* short-circuited Pd(001)/PbZr0.5Ti0.5O3(001)/Pd(001) capacitor with a tetragonal P4mm film, 17 cation planes thick, ending in (Zr,Ti)O2, ordered alloy, fcc Pd strained to fit the film, abrupt single-domain model, at the interface that the polarization points toward: r2SCAN+rVV10 (remark: not checked against measurements) Ti(film)–Pd(electrode) contacts per unit interface area 12.6 per nm², length of the shortest contact between titanium in the film and palladium in the electrode 2.84 Å, mean interfacial bond length between film Ti and electrode Pd 2.84 Å
* bare TiN(100), C atom (in C2H5; bonded to 3 H and C) of the adsorbed product of the step GaEt3 → GaEt2* + Et*, coverage 0.86 per nm²: PBEsol ΔSCF on r2SCAN+rVV10 geometries (remark: its lab check passed, but had no case like this; the product may have lower forms) C 1s BE (vs. EF, one-point calibration to experiment) 285.01 eV
* aqueous Si-N bond scission in Si(NH2)F2-NHSiH3 (a cluster representing silicon nitride) by H3PO4 in the presence of H3O⁺, associative route in 1 M pre-associated etchant with 3 extra explicit solvent waters: r2SCAN-D4/SMD//B3LYP-D4 (remark: this method missed its lab check; the change with temperature is unreliable; probably overstates the barrier, as another protonated group would leave first; ωB97M-V's Si-N barriers are far below those from measured etch rates) log10(k_Eyring/s⁻¹) per bond at 80 °C with 1 mol/L pre-associated etchant 5.1, log10(k_Eyring/s⁻¹) per bond at 160 °C with 1 mol/L pre-associated etchant 6.8
* fluorine-terminated m-HfO2(-111) with a F surface density of 18.3 nm⁻², ligand transfer F* + B(OCH3)3 → OCH3* + BF(OCH3)2, which hands OCH3 to a top Hf atom (originally bonded to 5 F and 3 O), A = 1.31 nm² per surface cell: RPBE//r2SCAN+rVV10 (remark: r2SCAN+rVV10 missed its lab check on barriers; a higher saddle may lie on the way; other bonds change too; the barrier may be largely the molecule's release from another site; the starting site has a lower form; the surface is metastable, as it has a lower form) reverse barrier height referenced to the adsorbed products 0.01 eV
* bare Ru(0001), band of the antisymmetric Ti-Cl stretch of Cl bonded to Ru and Ti (one mode per cell) at the reacting site after the step TiCl4 → TiCl3* + Cl*, 1.0 nm² cell: rev-vdW-DF2 (remark: the product may have lower forms) mean bond length ⟨r⟩ of the stretching bonds 2.337 Å
* hydroxylated α-Al2O3(0001) slab bearing 15.3 bridging OH per square nanometer of surface, gain peak (mostly the C-H stretch of CH bonded to two C) in the infrared difference spectrum (after less before, reacting groups only, field normal to the surface, 20 cm-1 line width) of the step O-H* + SiPh(OMe)3 → O-SiPh(OMe)2* + MeOH, A_cell = 1.4 nm²: r2SCAN+rVV10 (remark: such values missed their lab check in r2SCAN+rVV10; the product may have lower forms) harmonic frequency ω 3169 cm-1
* a-InGaO (In:Ga = 3:1), In atom (bonded to 6 O at 2.08 to 2.35 Å), quenched, defect-free, sample ID 5: LAK on r2SCAN geometries (remark: such values missed their lab check, which had only other elements; a learned potential made the glass) C_Q (e²qQ/h) of ¹¹⁵In -170 MHz
* polar orthorhombic ZrO2 (Pca2₁) with C on 3.12% of anion sites, charge-compensated by vacancies on 3.12% of O sites, unstrained Zr32C2O60 supercell: LDA average clamped static dielectric constant 27.1, εaa(0) at fixed strain, a being the long axis 22.4, b-axis static k value at fixed strain 28.1, κ along the polar axis c (static, fixed strain) 30.7
* reaction Mo(C6H6)* → Mo(cyclo[CCHCHCHCHCH])* + H* on Mo/Si-terminated tetragonal MoSi2(110): optB88-vdW//rev-vdW-DF2 (remark: the same calculation in rev-vdW-DF2 missed its lab check) barrier height from the adsorbed reactant to the transition state 1.13 eV
* reaction 3 MoO2Br2(g) + 7 SiCl4(g) + 11 H2(g) → Mo3Si(s) + 6 SiBrCl3(g) + 10 HCl(g) + 6 H2O(g): RPBE//rev-vdW-DF2 (remark: this method missed its lab check, putting depositions too far uphill) ZPE-uncorrected reaction energy (electronic energies only) 4.36 eV, free energy change of the reaction at 200 °C, 1 bar of each gas 3.87 eV, free energy change of the reaction at 300 °C, 1 bar of each gas 3.53 eV, free energy change of the reaction at 400 °C, 1 bar of each gas 3.22 eV
* O-decorated V_As near the interface between Al2O3 and cation-terminated In0.5Ga0.5As(001), In0.5Ga0.5As side, 2.0 Å from interface 1, i.e. the upper (001) face of In0.5Ga0.5As with cation termination meeting Al2O3: HISS (remark: one site in one model; a metastable level in HSE06; includes a wider rearrangement of the stack; the same calculation in HSE06 missed its lab check) trap energy ET − EV for the 0/-1 transition, with respect to the In0.5Ga0.5As valence band 0.84 eV
* clean Si(001)-(2×1) apart from the reaction site, reaction SiH2Cl* → SiH2* + Cl* (decomposition of an adsorbed fragment; the group's Cl moves to a surface Si atom that is three or more bonds from its site, and its Si atom bonds to a surface Si atom that is two bonds from its site) at the two atoms of one dimer (Ge-SiH2Cl and Ge-Cl), lateral cell area of 2.36 nm²: rev-vdW-DF2//r2SCAN+rVV10 (remark: not checked against measurements; a state with two lone dangling bonds may have a lower, spin-polarized form; the reference surface relaxed to a lower form) energy of reaction -0.34 eV
* initially bare Cu(100), then modified (added Cl: 7.9 per nm²), recoil ejection of Cu from the surface, kick along the outward normal to the Cu atom, which has 8 Cu-Cu and 2 Cu-Cl bonds to the surface and lies 1.66 Å below the highest atom, 1.01 nm² cell at 0 K, one trajectory after a recoil of 6.237 eV: r2SCAN molecular dynamics off-normal angle of the CuCl2 trajectory as it gets clear of the surface 4 degrees, translational kinetic energy of CuCl2 parallel to the surface at the moment of escape 0.00 eV, internal (rotational + vibrational) kinetic energy of the ejected CuCl2 as it comes clear 1.11 eV, slab kinetic energy as CuCl2 clears the surface 0.17 eV, maximum atomic displacement in the slab as the CuCl2 clears the surface 0.39 Å
* bare C54-TiSi2(001), C atom (in C2H6Al; bonded to 3 H and Al) of reacted AlHMe2 (split into C2H6Al (on Si and Ti) and H (on Si and Ti)), coverage 0.64 per nm²: RPBE ΔSCF on r2SCAN+rVV10 geometries (remark: not checked against measurements; the thin slab distorts; the surface is metastable, as it has a lower form; other products may be lower) core-level C 1s binding-energy shift (relative to C bonded to 3 H and Al in gaseous AlHMe2, after adding the adsorbate-free surface's work function) -1.85 eV
* amorphous InGaZnO4 of low density (5.53 g/cm³), Zn atom (bonded to 4 O; 3.45 Å from the defect) at an O vacancy holding one H (charge -1; as H on metal; the missing O was bonded to 3 In and 1 Zn; nearest metals Zn at 2.1 Å, In at 2.3 Å, In at 2.5 Å, In at 2.5 Å and In at 2.8 Å): r2SCAN (remark: such values missed their lab check; a learned potential made the glass; it may ionize in a larger cell; metals trap two of the electrons, and in HSE06 such forms are almost never as stable as charge +1) ⁶⁷Zn quadrupolar coupling constant C_Q 27.4 MHz, η (EFG) 0.58
* reaction 3 Al(C2H5)3(g) + 2 NiCp(NO)(g) → Ni2Al3(s) + 2 CH2CHCHCH2(g) + 6 C2H4(g) + 3 C2H6(g) + 2 CO(g) + 1/2 H2(g) + N2(g): ωB97M(2) with measured sublimation enthalpies and rev-vdW-DF2's formation energy of the solid (remark: the same calculation in ωB97M-V missed its lab check) ΔrH(298 K) -2.11 eV